- Si-O bond breaking by H3PO4(aq) in SiO2 modeled as a Si(OSiH3)F2-OSiH3 cluster, associative pathway, 2 additional explicit waters, etchant concentration 1 mol/L: ωB97M-V/SMD//B3LYP-D4 (remark: this method missed its lab check) ΔG(separated reactants → reactant complex) at 25 °C 26.6 kJ mol⁻¹, relative free energy ΔG of the adduct IM1 at 25 °C (separated reactants taken as zero) 28.9 kJ mol⁻¹, second-intermediate free energy referenced to the free reactants (adduct, 25 °C) 52.3 kJ mol⁻¹, free energy at 25 °C of the third activated complex (cleavage of the Si-O bond) with the separated reactants taken as zero 59.2 kJ mol⁻¹, relative free energy of the product complex (PC) at 25 °C, with the sum of the isolated reactants set to zero 31.8 kJ mol⁻¹